With PBEsol ΔSCF on r2SCAN+rVV10 geometries, we obtain for a Si atom (in C3H9Si; bonded to 3 C, and to N of the surface) of the adsorbed product of the step N-H* + SiMe3(NMe2) → N-SiMe3* + HNMe2 on β-Si3N4 (10-10) with surface densities of 4.5 nm⁻² for NH2 and 4.5 nm⁻² for NH (coverage 0.76 per nm²) (remark: its lab check passed, but had no case like this; the product may have lower forms) a Si 2p3/2 BE (vs. E_vac of the adsorbate-free surface, one-point calibration to experiment) of 105.03 eV and a silicon 2p3/2 core-electron binding energy shift (ΔCEBE) from the same level in the substrate of -0.42 eV. With PBEsol ΔSCF on r2SCAN+rVV10 geometries, we obtain for a surface Si atom (bonded to 3 Si, and to O of the adsorbate; 0.2 Å below the adsorbate-free surface's top heavy atom) beside reacted SiMe3(OMe) (split into C3H9OSi (on Si) and CH3 (on Si)) on clean (100) surface of silicon with p(2×2) ordering of buckled dimers (coverage 0.85 per nm²) (remark: its lab check passed, but had no case like this; other products may be lower) a Si 2p3/2 BE (vs. E_vac of the adsorbate-free surface, one-point calibration to experiment) of 105.22 eV and a silicon 2p3/2 core-electron binding energy shift (ΔCEBE) from the same level in the substrate of 0.88 eV. Calculations on a surface Si atom (bonded to 4 Ni and Si, and to Cl of the adsorbate; level with the adsorbate-free surface's top heavy atom; one of 2 alike) beside intact adsorbed TiCl4 on bare Pnma-NiSi(010) (shortest cell edge along b) (coverage 0.89 per nm²) with RPBE ΔSCF on r2SCAN+rVV10 geometries (remark: its lab check passed, but had no case like this; the thin slab distorts; the surface is metastable, as it has a lower form; may be in another magnetic state; at best metastable, as a reacted form is lower) yield a binding energy of the Si 2p3/2 photoemission line (zero at the Fermi level, calibrated using one measured line) of 99.93 eV and a silicon 2p3/2 core-electron binding energy shift (ΔCEBE) from the same level in the substrate of 0.25 eV. Calculations on a Si atom (in C3H8Si; bonded to 3 C, and to O of the surface) of the adsorbed product of the step O-SiMe3* + H → O-SiMe2(CH2)* + H2 (earlier: SiMe3(NMe2) binds at O-H and loses NMe2 as HNMe2) on hydroxylated α-cristobalite SiO2(101) (single silanols, 4.9 OH/nm²) (coverage 0.61 per nm²) with PBEsol ΔSCF on r2SCAN+rVV10 geometries (remark: its lab check passed, but had no case like this; the product may have lower forms) yield a Si 2p3/2 BE (vs. E_vac of the adsorbate-free surface, one-point calibration to experiment) of 106.61 eV and a silicon 2p3/2 core-electron binding energy shift (ΔCEBE) from the same level in the substrate of -1.79 eV. Calculations on a Si atom (in C6H18N3Si; bonded to 3 N, and to Co of the surface) of reacted SiH(NMe2)3 (split into C6H18N3Si (on Co and Si) and H (on Co)) on bare CoSi2(111), ending in a Si-Co-Si trilayer (coverage 0.91 per nm²) with r2SCAN ΔSCF on r2SCAN+rVV10 geometries (remark: its lab check passed, but had no case like this; other products may be lower) yield a binding energy of the Si 2p3/2 photoemission line (zero at the Fermi level, calibrated using one measured line) of 101.35 eV, a silicon 2p3/2 core-electron binding energy shift (ΔCEBE) from the same level in the substrate of 1.96 eV, an initial-state term of ΔE_B(Si 2p3/2) relative to the substrate line of 1.23 eV and a screening component of the substrate-referenced silicon 2p3/2 binding-energy shift of 0.73 eV.